{"formula": "gaseous HfCp(NMe2)3", "case": "name: (cyclopentadienyl)tris(dimethylamido)hafnium", "xc": "binary-encounter-Bethe (BEB) theory on Hartree-Fock orbitals with an ωB97M-V threshold", "remark": "not checked against measurements; Hartree-Fock's electronic state may differ from DFT's", "total electron ionization cross section at 50 eV [Å²]": 35.9, "total electron ionization cross section at 70 eV [Å²]": 38.2, "total electron ionization cross section at 100 eV [Å²]": 37.3, "total electron ionization cross section at 200 eV [Å²]": 29.7, "total electron ionization cross section at 500 eV [Å²]": 17.4, "total electron ionization cross section at 1000 eV [Å²]": 10.6}
{"formula": "gas-phase reaction Cr(vtms)(CO)5 → Cr(CO)5 + SiMe3(vinyl)", "case": "vtms: vinyltrimethylsilane", "xc": "a collision-limit estimate on ωB97M-V//PBE0-D3(BJ)", "remark": "not checked against measurements", "upper limit of log10 k∞ (k∞ in s⁻¹) at 200 °C": 7.6, "upper limit of log10 k∞ (k∞ in s⁻¹) at 300 °C": 9.7, "upper limit of log10 k∞ (k∞ in s⁻¹) at 400 °C": 11.2}
{"formula": "Y2Mo3Si4", "sg": "P21/c", "case": "r2SCAN structure, axes c < a < b", "xc": "r²SCAN + spin-orbit coupling + Boltzmann transport with a constant mean free path", "remark": "not checked against measurements", "three-axis average of the transverse orbital MR at a field-mean free path product of 100 T nm [%]": 4.1, "three-axis average of the transverse orbital MR at a field-mean free path product of 1000 T nm [%]": 110, "longitudinal orbital MR ratio [ρ(B) − ρ(0)]/ρ(0) at Bℓ = 100 T nm, three-axis mean [%]": 1.8, "longitudinal orbital MR ratio [ρ(B) − ρ(0)]/ρ(0) at Bℓ = 1000 T nm, three-axis mean [%]": 29}
{"formula": "*Si₂H₆ + *Cl → *SiH₃SiH₂ + *HCl on W(110)", "xc": "optB88-vdW//rev-vdW-DF2", "remark": "not checked against measurements; an adsorbate has partly split", "reaction energy for separately adsorbed reactants and products [eV]": 2.04}